First-principles data

PBEsol on HSE06 geometries gives the Sn_Si–Cu_i pair in low quartz (SiO2) (charge 0, spin 1/2, about C1 symmetry, nucleus: Sn with 4 O at 1.96 to 2.11 Å, part of the defect and with the most spin) (remark: this charge is never the stable one; the isotropic part lacks core polarization) a Fermi contact term of the ¹¹⁹Sn hyperfine interaction of -14210 MHz and a ¹¹⁹Sn dipolar hyperfine coupling T (A∥ = a_iso + 2T) of -160 MHz.

DFT-HSE06 predicts that the Al_Sn–F_O pair in rutile SnO2 (charge +1, spin 1/2, about Cs symmetry, nucleus: Sn with 6 O at 2.06 to 2.07 Å, 4.62 Å from the atom with the most spin) (remark: the isotropic part lacks core polarization) has a Fermi contact term of the ¹¹⁹Sn hyperfine interaction of 14.7 MHz and a ¹¹⁹Sn dipolar hyperfine coupling T (A∥ = a_iso + 2T) of 0.37 MHz.